Task: estimate the r²SCAN result for hexagonal Li2O2 (space group P63/mmc, no. 194).
Answer: binding energy Eb of the Frohlich hole polaron 530 meV and Fröhlich binding energy for electrons 247 meV